Calculations on a (150) slab of YGaAlSi in Cmcm, no. 63 with DFT-r2SCAN yield a surface energy of 0.77 J/m².